Calculated properties

C$_4$H$_8$N$_{10}$O$_8$ (space group No. 2) | rVV10 | formation energy per atom -0.14 eV/atom
Fe13Ge3 (space group Pm-3m) | PBEsol | net spin moment 1.54 Bohr magnetons per atom
Sn9Si2C (space group P3m1), -1.6% uniaxial strain along [1-100] | PBEsol | near-Fermi-level density of states (DOS, window half-width ≈ 0.4 eV) 0.235 states/eV per atom | strain energy E$_s$ 1.145 meV atom⁻¹ | uniaxial stress σ (positive in tension) -0.887 GPa
Sr4Ag3Sn (space group Pmm2), +1% biaxial strain in the (001) plane | r²SCAN | near-Fermi-level density of states (DOS, window half-width ≈ 0.2 eV) 0.683 states/eV per atom | average in-plane normal stress (+ tensile, − compressive) 0.503 GPa